DFT results

Compound	Space group	System	Theory	Remark	Result	measured
As5 Ga3 In3 P1	Pmm2	-	PET-OMat-S (machine-learned potential)	-	energy of formation -0.3 eV/atom	-
S2 Se2 Si1 Sn1	Pm	atomically thin sheet, 2 layers	PBE+D3(BJ)	doubtful	electron affinity 5.4 eV	-
In3 La1	Pm3̄m	-	DFT-PBEsol	-	volume 26 Å³/atom	-
Hf3 N4 O6 Zr3	Cm	Si_N (site 4 of 4), 1 in 8	DFT-PBEsol	doubtful: it includes the strain energy of another functional's geometry	substitution energy 6.1 eV	-
Fe1 Hf1 Si1	Pnma	(010) facet, 7.9 Å film	DFT-PBE	doubtful	density of states within about 0.2 eV of the Fermi level 0.940 states/eV per atom	-
Y2TaNbO8	C2	neutral H interstitial, 24-atom cell, from the pure elements	DFT-r2SCAN	-	defect formation energy 1.7 eV	-
C1 Hf2 N3 Zr2	R3m	(112̄0) facet, 8.1 Å film	DFT-PBE	doubtful: it includes the strain energy of another functional's geometry	surface energy 2.9 J/m2	-
C1 Ge3	P6̄m2	(112̄0) facet, 5.5 Å film	DFT-PBE	-	work function 4.5 eV	-
Au1 Rb1 Se1	Cmcm	Rb_Au×, under +1.5% of biaxial strain in the (001) plane, 24-atom cell	DFT-PBEsol	-	mean outward shift of the defect site's first shell of neighbours 0.636 Å; largest shift of a host atom 0.636 Å	-
CsCl-type CsBr	Pm-3m	(110) surface, 15.0 Å film	LDA+SOC	-	electron affinity 1.6 eV	-
Mo1 Nb1 Se4	-	atomically thin sheet	DFT (LDA)	-	work function 5.7 eV	-
Fe1 Li1 P1	P4/nmm	-	DFT-PBEsol	-	lattice constant a 3.649 Å	a = 3.692, c = 6.031 Å (anti-PbFCl structure)
Ge4 Pb1 Si4 Sn3	P1	-	DFT-PBEsol	-	density of states within about 0.4 eV of the Fermi level 0.177 states/eV per atom; energy of mixing from SnGeSi and PbGeSi in the Ima2 structure 10.41 meV/atom	-
orthorhombic ZnSiN2	Pna21	(010) surface, 6.3 Å film	PBE+D3(BJ)	-	electron affinity 3.6 eV	-
4Hb-TaSe₂	P6₃/mmc	atomically thin sheet, 2 layers	PBE+D3(BJ)	doubtful	cleavage energy 0.7 J/m2	-
AlB5N6	R3	neutral B vacancy (site 1 of 3), 48-atom cell	DFT-PBEsol	-	computed widest gap near the Fermi level 4.493 eV; computed gap between filled and empty levels 0.000 eV	-